Simulation summary

crystal & system & functional & remark & result \\
\hline
product complex of the gas-phase silylation Rh(MeCp)(chd) + SiH4 → Rh(SiH3)(chd) + MeCpH & singlet; MeCpH: 1-methylcyclopentadiene, chd: 1,3-cyclohexadiene & ωB97X-D3(BJ) & - & relative entropy at 298 K and 1 bar (vs. separated reactants) -168.3 J/(mol K); Hirshfeld partial charge summed over the first reactant's atoms 0.16 e \\
aqueous cleavage of the Si-H bond of SiH(NH2)2-H (a cluster model of hydrogen-rich nitride or polysilazane) by F⁻ & 3 added explicit waters, c(etchant) = 1 mol/L, along the associative path & ωB97M-V/SMD//B3LYP-D4 & this method missed its lab check & activation free energy at 25 °C (largest rise from the reactants or any earlier minimum) 88.9 kJ/mol; log10 of the reaction rate per bond in 1/s from the Eyring equation at 25 °C with 1 M etchant -2.8; dilute-limit log k at 25 °C (k = second-order Eyring rate constant per bond in M⁻¹ s⁻¹) -2.8 \\
Al$_{2}$SiO$_{5}$ (amorphous) & reaction Si-O + H2 → Si-H + H-O of one molecule with one Si-O bond, for one representative 1.61 Å Si–O bond, attacked Si coordinated by 4 O, leaving O by 2 Si, Si–O–Si angle 144° & rev-vdW-DF2 on r²SCAN+rVV10 geometries & barely checked against measurements; a learned potential made the glass; other bonds change too; probably about 0.2 eV too low, to judge by coupled cluster on molecules; the search is unsure in glasses with a metal & energy of the activated complex relative to the free gas and the bare glass 2.54 eV; E$_{act}$ with respect to the molecule's most favorable state next to the bond 2.65 eV \\
the reaction CH3CH2CCHCCHCH* → CH3CHCCHCCHCH* + H* on Co/Si-terminated CoSi2(110) & - & harmonic transition-state theory on rev-vdW-DF2 & this method missed its lab check on barriers & log10 k$_{fwd}$ (s⁻¹) at 200 °C 8.9; log10 k$_{fwd}$ (s⁻¹) at 300 °C 9.5; log10 k$_{fwd}$ (s⁻¹) at 400 °C 10.0; base-10 logarithm of the per-site reverse rate constant in s⁻¹ at 300 °C and unit coverages 9.5 \\
non-crystalline In-Ga oxide of metal composition In:Ga = 1:1 & O atom (bonded to 3 In at 2.04 to 2.16 Å), quenched sample no. 6, free of defects & DFT (r2SCAN) & such values missed their lab check; a learned potential made the glass & ¹⁷O quadrupole coupling C_Q (eQV_zz/h) 5.19 MHz; asymmetry parameter η of the electric field gradient tensor 0.69 \\
bare Au(111) & ordered monolayer of the amine C12H27N (R-NH2 → RNH2*, R = dodecyl), 5.49 molecules per nm², 2 per cell & r²SCAN+rVV10 on rev-vdW-DF2 geometries & not checked against measurements; without the herringbone reconstruction & WF of the uncoated surface 5.28 eV \\
AlN (aluminium nitride) & Sc substituting for Al next to Y substituting for Al, charge 0, atom: Sc with 5 N at 2.03 to 2.82 Å, part of the defect & HSE06 ΔSCF on r²SCAN geometries & such values missed their lab check, which had only other elements & Sc 2p core-level binding energy shift relative to substitutional Sc on the Al site in charge state 0 -0.15 eV \\
reaction of HCl with the hafnium silicate model compound Hf(OH)$_{3}$-OSi(OH)$_{3}$ to break the Hf–O bond under aqueous conditions & with 3 extra waters treated explicitly, 1 mol L⁻¹ preassembled etchant, metal first coordinates the incoming group & ωB97M-V/SMD//B3LYP-D4 & this method missed its lab check; includes the metal's uptake of water; the metal may hold too few waters; forms with a further bridge, which can be much lower, were left out & ΔG‡(TS1) vs. separated reactants (Hf–Cl formation, 25 °C) -55.4 kJ/mol; G$_{rel}$ of the 3rd TS (Hf-O bond-breaking step, T = 25 °C, zero at isolated reactants) -22.7 kJ/mol \\